First-principles data

Crystal & Space group & Case & Method & Remark & Result \\
\hline
Al6Zn2Fe & P31m & Li_Zn center, 1/12 substitution & r2SCAN & - & ΔE_sub 0.32 eV \\
BiScCd & P4/nmm & - & r2SCAN & - & electronic density of states near the Fermi level (within about 0.4 eV) 0.449 states/eV per atom \\
Ga4ZnLiCo6 & I4/mmm & - & PBEsol & - & electronic density of states near the Fermi level (within about 0.4 eV) 0.896 states/eV per atom; shear modulus (VRH average) 92.83 GPa; modulus of elasticity (Hill average) 236.7 GPa; maximum phonon frequency at Γ (simulation cell) 494.4 cm^-1; ΔH_mix relative to Co3ZnGa2 (P4/mmm) and Co3LiGa2 (P4/mmm) -22.59 meV atom⁻¹; polycrystalline Poisson's ratio ν (Hill average) 0.275 \\
CuYbAs2 & P4/nmm & (100) surface plane, 5.8 Å thin film & r2SCAN+SOC & doubtful: it includes the strain energy of another functional's geometry & surface energy γ 1.24 J m-2 \\
Co2Fe & C2/m & (001) surface plane, 7.9 Å thin film & PBEsol & - & surface energy γ 3.03 J m-2 \\
Al2Sr2O5 & Ima2 & - & PBEsol & doubtful & orientationally averaged effective hole mass (harmonic average) 1.408 m0 \\
IrTaSi & Pnma & Al_Si center, 1/8 substitution & HSE06 & - & ΔE_sub 0.87 eV \\
Cu2MgP2O8 & P1 & P_Cu (q = 0) center (site 2 of 2), 26 atoms/cell & r2SCAN & - & calculated maximum gap around the Fermi energy 2.064 eV; calculated energy separation between the highest filled and lowest empty states 0.941 eV \\
Mg2SrN2 & P4mm & N_i (q = 0) center, 30 atoms/cell & PBEsol & doubtful & calculated maximum gap around the Fermi energy 0.462 eV \\
SnZrS2Te2 & - & Br_S center (next to 2 Sn and 1 Zr) in a sheet, 1/12 substitution & PBEsol & doubtful & WF 5.23 eV \\
Pt5PdGe2Si & Cm & neutral Pt vacancy (site 2 of 3), 27-atom cell & HSE06 & - & electronic density of states near the Fermi level (within about 0.4 eV) 0.184 states/eV per atom \\
SnGe2SiTe2S6 & P1 & - & PBEsol & - & mean separation ⟨d⟩ between sulfur and its 2 closest neighbors 2.271 angstrom \\
Ni6FeCr & P4/mmm & Pt_Ni center (next to 2 Cr, 2 Fe and 8 Ni), 1/24 substitution & PBEsol & - & electronic density of states near the Fermi level (within about 0.4 eV) 1.135 states/eV per atom; spin polarization ratio near the Fermi energy 5.06 %; total spin magnetic moment of the cell 26.61 μB; highest spin magnetic moment among all atomic sites 2.964 μB \\
Au2VNb2 & I4/mmm & Nb_V (q = 0) center, 25 atoms/cell & r2SCAN & - & mean outward relaxation of the nearest neighbours around the defect 0.025 angstrom; maximum host-atom displacement Δr_max 0.032 angstrom \\
VK2Br6 & Fm-3m & (111) surface plane, 5.9 Å thin film & PBEsol & - & total magnetic moment per atom 0.11 μB per atom \\
Cu3Au-type InPt3 & - & (111) surface plane, 6.9 Å thin film & r2SCAN & - & mean nearest-neighbour (NN) spacing 2.790 angstrom; slab thickness between the outermost nuclei 4.973 angstrom; min. internuclear distance 2.777 angstrom \\
TiDyGe & - & (001)-oriented film, t ≈ 8 Å, outermost Dy atoms replaced with Sc & HSEsol & - & total magnetic moment per atom 0.33 μB per atom \\
Mg2C3 (dimagnesium tricarbide) & C2/m & Ge_C center (5-fold site), 1/24 substitution & DD-RSH-CAM & - & calculated maximum gap around the Fermi energy 2.131 eV; calculated energy separation between the highest filled and lowest empty states 2.131 eV \\
CuY2Te & Cmcm & (110) surface plane, 7.9 Å thin film & PET-OMat-S (machine-learned potential) & - & surface energy γ 0.91 J m-2 \\
RhLaCa2 & Cmcm & - & PBEsol & - & electronic density of states near the Fermi level (within about 0.2 eV) 0.649 states/eV per atom; shear modulus (VRH average) 17.43 GPa; modulus of elasticity (Hill average) 43.75 GPa; polycrystalline Poisson's ratio ν (Hill average) 0.255; longitudinal wave speed c_L in a polycrystal 3.458 km/s; polycrystalline shear wave velocity 1.984 km/s \\
Fe3Co4Ni5 & P2/m & neutral Ni vacancy (site 1 of 3), 24-atom cell & PBEsol & - & electronic density of states near the Fermi level (within about 0.4 eV) 0.931 states/eV per atom; spin polarization ratio near the Fermi energy -44.56 %; total spin magnetic moment of the cell 34.57 μB; highest spin magnetic moment among all atomic sites 2.783 μB \\
IrFeYSi2 & I-4m2 & (100) surface plane, 8.0 Å thin film & r2SCAN & - & total magnetic moment per atom 0.36 μB per atom \\
Cu4NiPd & P4/mmm & - & WC & doubtful: it includes the strain energy of another functional's geometry & formation energy from the elements -0.01 eV/atom \\
NiBaGe & Pnma & (100) surface plane, 11.7 Å thin film & r2SCAN & - & surface energy γ 0.75 J m-2 \\